Computed values

LiSn [P2/m, no. 10]
functional: OFR2
average DOS within approximately ±0.4 eV of the Fermi level: 0.285 states/eV per atom

Cr$_{4}$Ni [Fmmm, no. 69]
functional: MACE-MPA-0 (machine-learned potential)
volume per atom: 11.6 Å^3/atom

ordered Cs$_{0.5}$Rb$_{1.5}$Te$_{0.5}$Se$_{0.5}$ [I2$_{1}$2$_{1}$2$_{1}$, no. 24]
functional: PBEsol+D3(BJ)
volume per atom: 44.6 Å^3/atom

Ag$_{2}$GeMgS$_{4}$ [P$\bar{4}$2m, no. 111]
functional: hybrid DFT (HSE06)
calculated direct band gap: 1.835 eV

RbLiCl2 [P4/nmm]
functional: DFT (r2SCAN)
remark: without LO-TO splitting
highest Γ-point phonon frequency: 398 cm⁻¹

NbPt2 [Immm], +4.5% shear strain between [100] and [001]
functional: DFT (r2SCAN)
lowest optical phonon frequency at Γ (imaginary shown as negative): 103.0 cm⁻¹

ordered Ba$_{0.5}$Sr$_{0.5}$Y$_{2}$O$_{4}$ [F$\bar{4}$3m, no. 216]
functional: LAK
volume per atom: 17.6 Å^3/atom

LaPdPtY [F$\bar{4}$3m, no. 216]
functional: DFT-PBEsol
E$_{form}$: -0.91 eV/atom

C$_{4}$NbTa$_{2}$Ti [Pmm2, no. 25]
functional: DFT (LDA)
volume per atom: 10.6 Å^3/atom

MgZn2O3 [I4/mmm], at 4.5 GPa
functional: DFT (r2SCAN)
a-axis lattice constant: 2.985 Å
lattice parameter c: 12.65 Å
volumetric mass density: 5.984 g/cm^3
⟨d$_{NN}$⟩: 2.099 Å
minimum first-shell coordination distance d$_{min}$ of O: 2.088 Å
longest O–X distance (X = first-shell neighbor): 2.124 Å

Ba$_{2}$Cu$_{3}$ [R$\bar{3}$m, no. 166]
functional: MACE-MPA-0 (machine-learned potential)
Voigt–Reuss–Hill shear modulus: 13.15 GPa
polycrystalline Young's modulus (Hill): 33.80 GPa
elastic modulus C$_{11}$: 43.45 GPa
elastic modulus C$_{12}$: 19.91 GPa
elastic modulus C$_{13}$: 17.90 GPa
elastic modulus C$_{33}$: 38.18 GPa

Ba2Ga2TaNbO10 [P-1]
functional: r2SCAN+D3(BJ)
average electronic part of the relative permittivity: 4.188
n$_{avg}$ (long-wavelength limit, mean over directions): 2.046

CsCdBi [P4/nmm]
functional: DFT (r2SCAN)
remark: without LO-TO splitting
highest Γ-point phonon frequency: 120 cm⁻¹

BrCs$_{2}$I$_{3}$Pb [Immm, no. 71], +1.6% biaxial strain in the (001) plane, other dimensions held
functional: DFT-PBEsol
remark: without LO-TO splitting
highest Γ-point phonon frequency: 92 cm⁻¹

S$_{4}$SbY [P2/m, no. 10]
functional: rVV10
highest phonon frequency at q = 0 for the cell used in the calculation: 288.6 cm⁻¹

bromine monochloride [Cmcm, no. 63], -0.5% biaxial strain in the (100) plane
functional: r2SCAN+D3(BJ)
remark: doubtful: it relaxed to a cell whose proportions differ from the given one's by over 8%
lowest optical phonon frequency at Γ (imaginary shown as negative): 30.54 cm⁻¹

Ir$_{3}$MgTi$_{2}$ [P4/mmm, no. 123]
functional: vdW-DF3-opt2
average DOS within approximately ±0.2 eV of the Fermi level: 0.596 states/eV per atom

MgGa2HfO6 [R3], -2.4% uniaxial strain along [11-20]
functional: DFT (r2SCAN)
lattice parameter c: 13.86 Å
volumetric mass density: 6.993 g/cm^3
⟨d$_{NN}$⟩: 1.936 Å
minimum first-shell coordination distance d$_{min}$ of Hf: 2.009 Å
longest Hf–X distance (X = first-shell neighbor): 2.171 Å
avg. transverse strain ε$_{T}$: 0.849 %

CoCN2 [P63/mmc]
functional: DFT (r2SCAN)
average DOS within approximately ±0.2 eV of the Fermi level: 0.335 states/eV per atom

CuAu-type In$_{0.5}$Ga$_{0.5}$As, +3% uniaxial strain along [001]
functional: hybrid DFT (HSE06)
calculated band gap: 0.51 eV
lab value: In0.5Ga0.5As (alloy, F-43m): band gap 0.72 eV (polycrystal, 300 K, direct, n = 5e16 to 2.5e18 cm-3, photoconductivity)

GaIn$_{2}$Zr [P4/mmm, no. 123]
functional: DFT (LDA)
calculated band gap: 0.00 eV

Ta3Sb [Pm-3n]
functional: DFT (r2SCAN)
remark: without LO-TO splitting
highest Γ-point phonon frequency: 215 cm⁻¹

LaAlTa2O8 [Imm2]
functional: hybrid DFT (HSE06)
calculated direct band gap: 4.794 eV
hole effective mass m$_{h}$* harmonically averaged over directions: 1.172 mₑ
Voigt–Reuss–Hill shear modulus: 51.51 GPa
polycrystalline Young's modulus (Hill): 139.4 GPa
ν (Hill average): 0.353
longitudinal sound speed in the polycrystalline material: 5.726 km/s

YHOSe [P21/m]
functional: evGW@r2SCAN
calculated direct band gap: 4.906 eV